DFT results

Compound & Symmetry & Method & Result \\
\hline
MnPt6Sn & P4/mmm & r2SCAN + spin-orbit coupling & magnetic anisotropy constant 2.11 MJ/m³; magnetic anisotropy energy 1.6 meV per magnetic atom; magnetic anisotropy field 11 T; magnetic hardness parameter 3.46; bound on the energy product 44 kJ/m³ \\
CoCr4Te8 & P-3m1 & r2SCAN + spin-orbit coupling & magnetic anisotropy constant 0.98 MJ/m³; magnetic anisotropy energy 0.40 meV per magnetic atom; magnetic anisotropy field 5.9 T; magnetic hardness parameter 2.68; bound on the energy product 34 kJ/m³ \\
Fe2CoPdN & P4/mmm & r2SCAN + spin-orbit coupling & magnetic anisotropy constant -0.87 MJ/m³ \\
Fe2Sb3Te & Pm & r2SCAN + spin-orbit coupling & magnetic anisotropy constant 0.45 MJ/m³; magnetic anisotropy energy 0.18 meV per magnetic atom \\
SrEu2I6 & P-31m & r2SCAN + spin-orbit coupling & magnetic anisotropy constant 0.011 MJ/m³; magnetic anisotropy energy 0.014 meV per magnetic atom \\
MgHfCoRh & P4mm & r2SCAN + spin-orbit coupling & magnetic anisotropy constant 0.30 MJ/m³; magnetic anisotropy energy 0.12 meV per magnetic atom \\
MnCrS4 & P2/m & r2SCAN + spin-orbit coupling & magnetic anisotropy constant 0.031 MJ/m³; magnetic anisotropy energy 0.010 meV per magnetic atom \\
Y2MnAl3 & P63/mmc & r2SCAN + spin-orbit coupling & magnetic anisotropy constant -0.066 MJ/m³; magnetic anisotropy energy -0.049 meV per magnetic atom \\
Fe3NiRh12 & P4/mmm & r2SCAN + spin-orbit coupling & magnetic anisotropy constant -0.88 MJ/m³; magnetic anisotropy energy -0.29 meV per magnetic atom \\
Ca2FeIr3Si4 & P-4m2 & r2SCAN + spin-orbit coupling & magnetic anisotropy constant 0.54 MJ/m³; magnetic anisotropy energy 0.55 meV per magnetic atom \\
Mn2Pd8Pt & C2/m & r2SCAN + spin-orbit coupling & magnetic anisotropy constant 0.10 MJ/m³; magnetic anisotropy energy 0.052 meV per magnetic atom \\
Hg2Ru2O7 & Fd-3m & r2SCAN + spin-orbit coupling & magnetic anisotropy constant -0.13 MJ/m³; magnetic anisotropy energy -0.053 meV per magnetic atom \\
MnSn2S4 & Imma & r2SCAN + spin-orbit coupling & magnetic anisotropy constant 0.044 MJ/m³; magnetic anisotropy energy 0.044 meV per magnetic atom; magnetic anisotropy field 0.35 T; magnetic hardness parameter 0.75; bound on the energy product 20 kJ/m³ \\
Co2NiCuN & P4/mmm & r2SCAN + spin-orbit coupling & magnetic anisotropy constant -2.62 MJ/m³; magnetic anisotropy energy -0.42 meV per magnetic atom \\
Mn6FeZnN2 & P4/mmm & r2SCAN + spin-orbit coupling & magnetic anisotropy constant 0.22 MJ/m³; magnetic anisotropy energy 0.024 meV per magnetic atom \\
Zr4Co3Rh & Pm & r2SCAN + spin-orbit coupling & magnetic anisotropy constant 0.020 MJ/m³; magnetic anisotropy energy 0.0056 meV per magnetic atom \\